## RbAuS (space group Cmcm)
PET-OMAD-S (machine-learned potential) results
G_VRH: 6.42 GPa
Young's modulus E in the Hill approximation: 16.82 GPa
Poisson's ratio (Voigt–Reuss–Hill average): 0.309
polycrystalline longitudinal elastic wave velocity vl: 1.982 km s⁻¹
transverse acoustic velocity vT in polycrystalline form: 1.042 km s⁻¹
elastic Debye temperature θD: 112.4 K

## SnPd2Rh (space group P4/mmm)
MACE-MPA-0 (machine-learned potential) results
G_VRH: 62.01 GPa
Young's modulus E in the Hill approximation: 163.8 GPa
elastic stiffness c11: 204.7 GPa
elastic stiffness c12: 139.1 GPa
elastic stiffness c13: 114.7 GPa
elastic stiffness c33: 223.4 GPa

## RbAgTe (space group P4/nmm)
PET-OMAD-S (machine-learned potential) results
G_VRH: 10.79 GPa
Young's modulus E in the Hill approximation: 27.83 GPa
elastic stiffness c11: 45.60 GPa
elastic stiffness c12: 7.45 GPa
elastic stiffness c13: 15.25 GPa
elastic stiffness c33: 31.40 GPa

## BaCuAl6 (space group P4/mmm)
PET-OMAD-S (machine-learned potential) results
G_VRH: 38.04 GPa
Young's modulus E in the Hill approximation: 94.73 GPa
elastic stiffness c11: 107.5 GPa
elastic stiffness c12: 26.82 GPa
elastic stiffness c13: 44.21 GPa
elastic stiffness c33: 115.5 GPa

## TiTaAl2 (space group P2/m)
PET-MAD-S 1.6 (machine-learned potential) results
remark: doubtful: the cell is unstable against strain in DFT
G_VRH: 34.28 GPa
Young's modulus E in the Hill approximation: 95.34 GPa
Poisson's ratio (Voigt–Reuss–Hill average): 0.391
polycrystalline longitudinal elastic wave velocity vl: 5.192 km s⁻¹
transverse acoustic velocity vT in polycrystalline form: 2.200 km s⁻¹
elastic Debye temperature θD: 290.4 K

## KLiMg3O4 (space group Cm)
SevenNet-0+D3(BJ) (machine-learned potential) results
G_VRH: 38.28 GPa
Young's modulus E in the Hill approximation: 96.08 GPa
Poisson's ratio (Voigt–Reuss–Hill average): 0.255
polycrystalline longitudinal elastic wave velocity vl: 6.509 km s⁻¹
transverse acoustic velocity vT in polycrystalline form: 3.733 km s⁻¹
elastic Debye temperature θD: 535.0 K

## AuAg2 (space group Immm)
PET-OMAD-S (machine-learned potential) results
G_VRH: 39.53 GPa
Young's modulus E in the Hill approximation: 107.5 GPa
Poisson's ratio (Voigt–Reuss–Hill average): 0.360
polycrystalline longitudinal elastic wave velocity vl: 3.637 km s⁻¹
transverse acoustic velocity vT in polycrystalline form: 1.700 km s⁻¹
elastic Debye temperature θD: 222.9 K

## SnGeSi4 (space group Imm2)
PBEsol results
G_VRH: 49.69 GPa
Young's modulus E in the Hill approximation: 122.8 GPa
Poisson's ratio (Voigt–Reuss–Hill average): 0.235
empirical Vickers hardness estimate: 7.503 GPa
polycrystalline longitudinal elastic wave velocity vl: 6.210 km s⁻¹

## Hf2RhAu3 (space group P4mm)
SevenNet-0 (machine-learned potential) results
G_VRH: 24.83 GPa
Young's modulus E in the Hill approximation: 70.99 GPa
elastic stiffness c11: 176.7 GPa
elastic stiffness c12: 163.2 GPa
elastic stiffness c13: 148.4 GPa
elastic stiffness c33: 242.9 GPa

## Ga2SeTeS (space group Cc)
PET-OMat-S (machine-learned potential) results
G_VRH: 18.82 GPa
Young's modulus E in the Hill approximation: 45.30 GPa
maximum phonon frequency at Γ (simulation cell): 286.4 1/cm
alloy formation enthalpy from the Imm2 parent compounds Ga2SeTe2 and Ga2SeS2: 18.07 meV per atom
Poisson's ratio (Voigt–Reuss–Hill average): 0.203
polycrystalline longitudinal elastic wave velocity vl: 3.319 km s⁻¹

## GaYF6 (space group Fm-3m)
SevenNet-0 (machine-learned potential) results
G_VRH: 36.70 GPa
Young's modulus E in the Hill approximation: 97.32 GPa
elastic stiffness c11: 218.0 GPa
elastic stiffness c12: 30.61 GPa
elastic stiffness c44: 17.23 GPa
Poisson's ratio (Voigt–Reuss–Hill average): 0.326

## MnMg3Se4 (space group P-42m)
PBEsol results
G_VRH: 14.36 GPa
Young's modulus E in the Hill approximation: 39.27 GPa
elastic stiffness c11: 60.70 GPa
elastic stiffness c12: 43.98 GPa
elastic stiffness c13: 43.88 GPa
elastic stiffness c33: 59.98 GPa

## titanium(IV) nitride (Ti3N4) (space group R-3m)
PET-OMAD-S (machine-learned potential) results
G_VRH: 80.15 GPa
Young's modulus E in the Hill approximation: 215.1 GPa
elastic stiffness c11: 413.1 GPa
elastic stiffness c12: 192.9 GPa
elastic stiffness c13: 143.8 GPa
elastic stiffness c33: 298.8 GPa

## AgAuCaSiGe (space group C222_1)
PET-MAD-S 1.6 (machine-learned potential) results
G_VRH: 34.45 GPa
Young's modulus E in the Hill approximation: 90.90 GPa
maximum phonon frequency at Γ (simulation cell): 366.4 1/cm
alloy formation enthalpy from the I-4m2 parent compounds CaAuAgGe2 and CaAuAgSi2: 0.539 meV per atom
Poisson's ratio (Voigt–Reuss–Hill average): 0.319
polycrystalline longitudinal elastic wave velocity vl: 4.144 km s⁻¹

## hafnium germanate (HfGeO4) (space group P-42_1m)
PET-OMAD-S (machine-learned potential) results
G_VRH: 110.7 GPa
Young's modulus E in the Hill approximation: 283.7 GPa
elastic stiffness c11: 275.1 GPa
elastic stiffness c12: 177.5 GPa
elastic stiffness c13: 152.6 GPa
elastic stiffness c33: 464.2 GPa

## ordered Cd0.75Hg0.25S0.25Te0.75 (space group P3m1)
PBEsol results
G_VRH: 13.62 GPa
Young's modulus E in the Hill approximation: 37.04 GPa
elastic stiffness c11: 62.54 GPa
elastic stiffness c12: 36.83 GPa
elastic stiffness c13: 31.24 GPa
elastic stiffness c33: 73.65 GPa